Simulation summary

* AgPtScZn in F-43m, #216, (110) face, film thickness 11.3 Å: r2SCAN+rVV10+SOC work function 4.21 eV
* NiScSn in F-43m, #216, (110) face, film thickness 4.3 Å: r²SCAN surface energy 1.40 J/m2